DFT results

[DFT (PBEsol)] BaSrBiF₂ (I4mm), Fᵢ×, 25-atom cell: maximum atomic displacement in the host lattice = 0.690 Å
[HSE06 hybrid DFT] Mg₂Sc₂Ag₃ (R-3m), (0001) facet, 14.2 Å film: work function Φ = 3.7 eV
[N12-SX] ordered LaTa₀.₅Nb₀.₅O₄ (C2), N_O (site 1 of 4), 1 in 16: calculated maximum bandgap in the neighbourhood of the Fermi energy = 2.578 eV, calculated electronic gap between occupied and empty levels = 2.306 eV, net spin magnetic moment per cell = 1 Bohr magnetons, max. atomic spin moment m_s = 0.554 Bohr magnetons
[r2SCAN meta-GGA] ordered Ta₀.₅Nb₀.₅Ir₂ (P1): volumetric mass density = 18.76 g/cm3, mean nearest-neighbour (NN) spacing = 2.718 Å, avg. distance from Ta to its 12 NNs = 2.811 Å, avg. distance from Nb to its 12 NNs = 2.809 Å
[DFT (PBEsol)] Mg₄Rh₂PtAu (R-3m), V_Pt×, 32-atom cell: density of electronic states g(E) within roughly 0.4 eV on either side of the Fermi level = 0.286 states/eV per atom
[r²SCAN+rVV10] stannite Cu₂HgSnSe₄, Pb_Sn, 1 in 5: energy of substitution = 0.6 eV
[HSE06 hybrid DFT] monoclinic lutetium sesquioxide: a-axis length = 13.79 Å, b-axis lattice constant = 3.399 Å, c = 8.439 Å, volumetric mass density = 10.19 g/cm3, mean nearest-neighbour (NN) spacing = 2.188 Å, conventional unit-cell parameter β = 100.4 deg [measured: Lu2O3 (phase not stated): density 9.42 g/cm³ (cubic)]
[SevenNet-l3i5 (machine-learned potential)] Ti₅Ta₃N₄ (P4mm), Cl_N (site 4 of 4), 1 in 16: energy of substitution = 2.8 eV
[DFT (PBEsol)] ordered Hf₀.₅Ti₀.₅TaGe (I4mm): lowest optical phonon frequency at Γ (imaginary shown as negative) = 95.52 1/cm
[DFT (PBEsol)] Ta₄CoP (I422), V_P×, 24-atom cell, from the pure elements: formation energy E_f = 5.6 eV
[r²SCAN+rVV10] BiIO₄ (Pca2₁), Se_O (site 2 of 4), 1 in 16: energy of substitution = 2.9 eV
[DFT (PBEsol)] kesterite CZGeS (I-4), Pt_Ge, 1 in 4: energy of substitution = 1.6 eV
[PET-MAD-S 1.6 (machine-learned potential)] La₂Pd₆In (P-3m1): atomic volume = 20 Å³ per atom
[r2SCAN meta-GGA] Fe₆Ga₂B (P31m), Fe_Ga×, 27-atom cell: density of electronic states g(E) within roughly 0.4 eV on either side of the Fermi level = 0.496 states/eV per atom, spin polarization near the Fermi level = -48.86 %, net spin magnetic moment per cell = 48.31 Bohr magnetons, max. atomic spin moment m_s = 2.998 Bohr magnetons
[r²SCAN+rVV10] W₂MoVTe₈ (P3m1): max. atomic spin moment m_s = 1.233 Bohr magnetons
[r2SCAN meta-GGA] Sc₂PtSn, (110) film, about 9 Å thick (on the ordered crystal's own axes), with Hf for the outermost Sc: calculated energy band gap = 0.0 eV